Simulation summary

ZrO2:Fe (Pca2₁, 18.8% cation-site substitution, 4.69% of O sites vacant for charge balance), fully relaxed Zr26Fe6O61 supercell, one special quasi-random structure by DFT-PBEsol (remark: not checked against measurements) => calculated band-gap energy (counting any defect levels) 0.48 eV
wurtzite Al0.75Sc0.25N with Y on 12.5% of the cation sites, stress-free, one quasi-random Al30Sc12Y6N48 cell, uniform polarization reversal through the layered hexagonal structure by HSE06 on r2SCAN+rVV10 geometries => calculated band-gap energy (at the transition state) 2.74 eV
wurtzite Al0.75Sc0.25N with 16.7% Y on the cation sublattice, (0001)-oriented film at +1% epitaxial strain, biaxial, one Al28Sc12Y8N48 special quasirandom structure, uniform switching through the hexagonal layered (h-BN-type) phase by HSE06 on r2SCAN+rVV10 geometries => calculated band-gap energy (at the transition state) 2.37 eV
rutile TiO2, (110) film clamped to the lattice of SnO2, space group Ima2 by HSE06 on r2SCAN+rVV10 geometries (remark: not checked against measurements) => calculated band-gap energy 3.64 eV
Gd,Ga-codoped polar orthorhombic (Pca2_1) Hf0.5Zr0.5O2 with Gd on 3.12% and Ga on 3.12% of the cation sites and compensating vacancies on 1.56% of the O sites, zero stress, single Hf15Zr15GdGaO63 SQS cell, homogeneous polarization switching with polar and spacer layers interchanged by HSE06 on r2SCAN+rVV10 geometries (remark: 4f levels left out) => calculated band-gap energy (at the transition state) 5.30 eV
polar orthorhombic (Pca21) ZrO2 with Sc on 6.25% of the cation sites and Ta on 6.25% of the cation sites, fully relaxed Zr28Sc2Ta2O64 supercell, one special quasi-random structure by HSE06 on r2SCAN+rVV10 geometries (remark: not checked against measurements) => calculated band-gap energy (counting any defect levels) 5.27 eV
tetragonal (P42/nmc) Hf0.5Zr0.5O2 doped with 37.5 at.% Ti (cation basis), fully relaxed Ti12Hf10Zr10O64 supercell, one special quasi-random structure by HSE06 on r2SCAN+rVV10 geometries (remark: not checked against measurements; the tetragonal cell is distorted, and is tetragonal only on average) => calculated band-gap energy (counting any defect levels) 4.55 eV
zb-GaN:Nd with Nd on 4.17% of cation sites, fully relaxed Ga46Nd2N48 supercell, one special quasi-random structure by r2SCAN+rVV10 (remark: the same calculation in HSE06 missed its lab check; 4f levels left out) => calculated band-gap energy (counting any defect levels) 2.18 eV
bilayer of α-In2Se3-type In2S3 (fourfold side up) on α-In2Se3-type In2S3 (fourfold side down) in AbBcA CaBbC stacking, stacking written from the bottom layer up, anion sites capitalized by r2SCAN+rVV10 (remark: not checked against measurements) => calculated band-gap energy 1.46 eV
4H-structured PrAlO3, space group P31c, zero stress by HSE06 on r2SCAN+rVV10 geometries (remark: not checked against measurements; the 4H hexagonal cell's phonons weren't tested; 4f levels left out) => calculated band-gap energy 5.41 eV
zinc blende GaN with Sc on 50% of the cation sites, stress-free, one quasi-random Ga24Sc24N48 cell by DFT-PBEsol (remark: the same calculation in HSE06 missed its lab check) => calculated band-gap energy (counting any defect levels) 2.71 eV
wurtzite Al0.75Sc0.25N with 4.17% B on the cation sublattice, fully relaxed Al34Sc12B2N48 supercell, one special quasi-random structure by DFT-r2SCAN (remark: the same calculation in HSE06 missed its lab check) => calculated band-gap energy (counting any defect levels) 3.78 eV
layered Ruddlesden-Popper perovskite Ba2ZrO4, film orientation: (001), biaxial strain: 0%, SG: I4/mmm by HSE06 on r2SCAN+rVV10 geometries (remark: not checked against measurements; functionals give different space groups) => calculated band-gap energy 4.64 eV
HfO2:Y (Pca2₁, 6.25% cation-site substitution, 1.56% of O sites vacant for charge balance), (001) layer biaxially strained by -3%, one Hf30Y2O63 quasirandom cell, no configurational averaging by DFT-PBEsol (remark: not checked against measurements) => calculated band-gap energy (counting any defect levels) 3.36 eV
antipolar orthorhombic HfO2 (Pbca) with 3.12% of the cations replaced by La and 1.56% of the anions by F, fully relaxed Hf31LaO63F supercell, one special quasi-random structure by HSE06 on r2SCAN+rVV10 geometries (remark: not checked against measurements) => calculated band-gap energy (counting any defect levels) 5.89 eV
polar orthorhombic (space group No. 29) Hf0.5Zr0.5O2 with Ge on 6.25% of cation sites and uncompensated V_O on 3.12% of the O sublattice, zero stress, single Hf15Zr15Ge2O62 SQS cell, homogeneous polarization switching with polar and spacer layers interchanged by HSE06 on r2SCAN+rVV10 geometries => calculated band-gap energy (at the transition state) 3.70 eV
polar Pca2₁ phase of Hf0.5Zr0.5O2 with 6.25 cat.% Si, Hf15Zr15Si2O64 SQS (one configuration), (111) film strained biaxially by 0%, collective polarization reversal, o-t-o path by HSE06 on r2SCAN+rVV10 geometries (remark: the tetragonal structure is distorted) => calculated band-gap energy (at the transition state) 5.73 eV
wurtzite AlN with Zn on 6.25% of the cation sites and compensating vacancies on 2.08% of the N sites, stress-free, one quasi-random Al45Zn3N47 cell, uniform polarization reversal through the layered hexagonal structure by HSE06 on r2SCAN+rVV10 geometries => calculated band-gap energy (at the transition state) 1.98 eV
wurtzite ZnO with 41.7% Mg on the cation sublattice, 0 GPa, one Zn28Mg20O48 quasirandom supercell, spatially uniform +P to −P switching through P6_3/mmc by HSE06 on r2SCAN+rVV10 geometries => calculated band-gap energy (at the transition state) 3.59 eV
antipolar orthorhombic (Pbca) Hf0.5Zr0.5O2 doped with 6.25 cat.% Ti, fully relaxed Hf15Zr15Ti2O64 supercell, one special quasi-random structure by HSE06 on r2SCAN+rVV10 geometries (remark: not checked against measurements) => calculated band-gap energy (counting any defect levels) 4.67 eV
rutile cell of 8 TiO2 formula units in which silicon replaces 1 of the titanium atoms, (110)-oriented film, in-plane lattice constants fixed to those of IrO2, space group Cm (No. 8) by HSE06 on r2SCAN+rVV10 geometries (remark: not checked against measurements; for one orientation of the dopants) => calculated band-gap energy 3.67 eV
rock salt Al0.75Sc0.25N with Lu on 12.5% of the cation sites, stress-free, one quasi-random Al30Sc12Lu6N48 cell by HSE06 on r2SCAN+rVV10 geometries (remark: this method missed its lab check) => calculated band-gap energy (counting any defect levels) 2.08 eV
rock salt GaN with Hf on 12.5% of the cation sites and compensating vacancies on 4.17% of the cation sites, stress-free, one quasi-random Ga40Hf6N48 cell by DFT (LDA) (remark: the same calculation in HSE06 missed its lab check) => calculated band-gap energy (counting any defect levels) 1.58 eV
wurtzite AlN with 8.33% Yb on the cation sublattice, fully relaxed Al44Yb4N48 supercell, one special quasi-random structure by DFT-PBEsol (remark: the same calculation in HSE06 missed its lab check; 4f levels left out) => calculated band-gap energy (counting any defect levels) 3.65 eV